First-principles data

Crystal	Case	Functional	Remark	Log10 of the uptake rate on Ru(0001) over that on SiOCH (150 °C)
bare Ru(0001) versus methylated amorphous SiO2 (a model of SiOCH), with 2.8 Si-CH3 and 1.4 OH per nm²	initial uptake of tricarbonyl(2,3-dimethylbutadiene)ruthenium after the inhibitor (dimethylamino)trimethylsilane (100 Pa; a full layer wherever it stays), precursor at 10 Pa	transition-state theory on r²SCAN+rVV10 (no better than guessing on published processes)	this method missed its lab check on sticking probabilities; first steps on ideal surfaces, not a film's selectivity; one patch of a glass that a learned potential made; the slab may have a lower form; this approach missed its lab check on selectivity; uptake on Ru(0001) is rough; uptake on SiOCH is rough	8.5